At the PBEsol level, Sc<sub>4</sub>GeSe<sub>3</sub> (space group No. 13) shows a V/N of 19.8 Å³/atom.